Calculated properties

According to r2SCAN+rVV10, Pu2UNa2Se6 in No. 12 has an electron density of states mass of 10 m_e, an effective density of conduction states at 300 K of 8.5e+20 per cm³, a distance to the next conduction band of its spin of 0.00 eV, a distance to the conduction bottom of the other spin of 0.97 eV, a hole mass of 1.7 m_e and a hole density of states mass of 2.5 m_e.
According to r2SCAN+rVV10, RbPo in Pbam has an electron density of states mass of 1.5 m_e, an effective density of conduction states at 300 K of 4.5e+19 per cm³, a distance to the next conduction band of 0.00 eV, a hole mass of 0.54 m_e, a hole density of states mass of 0.63 m_e and an effective density of valence states at 300 K of 1.3e+19 per cm³.
According to r2SCAN, Mo2PrTlO8 in No. 126 has an electron density of states mass of 2.2 m_e, an effective density of conduction states at 300 K of 8.1e+19 per cm³, a distance to the next conduction band of 0.00 eV, a hole mass of 2.4 m_e, a hole density of states mass of 4.7 m_e and an effective density of valence states at 300 K of 2.5e+20 per cm³.
At the r2SCAN+rVV10 level, Na2MgSnSe4 in C2 shows an electron density of states mass of 0.44 m_e, an effective density of conduction states at 300 K of 7.3e+18 per cm³, a distance to the next conduction band of 1.85 eV, a hole mass of 1.0 m_e, a hole density of states mass of 1.2 m_e and an effective density of valence states at 300 K of 3.1e+19 per cm³.
At the r2SCAN level, Sr2KF6 in No. 71 shows an electron density of states mass of 4.5 m_e, an effective density of conduction states at 300 K of 2.4e+20 per cm³, a hole mass of 3.9 m_e, a hole density of states mass of 8.3 m_e, an effective density of valence states at 300 K of 6e+20 per cm³ and a distance to the next valence band of its spin of 0.01 eV.
At the r2SCAN level, barium bismuth tantalate in No. 36 shows an electron density of states mass of 1.1 m_e, an effective density of conduction states at 300 K of 3e+19 per cm³, a distance to the next conduction band of 0.07 eV, a hole mass of 3.7 m_e, a hole density of states mass of 5.6 m_e and an effective density of valence states at 300 K of 3.4e+20 per cm³.
At the r2SCAN level, beta-lead fluoride shows an electron density of states mass of 2.4 m_e, an effective density of conduction states at 300 K of 9.4e+19 per cm³, a distance to the next conduction band of 3.20 eV, a hole mass of 4.6 m_e, a hole density of states mass of 20 m_e and an effective density of valence states at 300 K of 2.3e+21 per cm³.
According to r2SCAN+rVV10, Na2TiCl6 in R-3 has an electron density of states mass of 17 m_e, an effective density of conduction states at 300 K of 1.7e+21 per cm³, a distance to the next conduction band of 0.00 eV, a hole mass of 1.6 m_e, a hole density of states mass of 1.8 m_e and an effective density of valence states at 300 K of 6.3e+19 per cm³.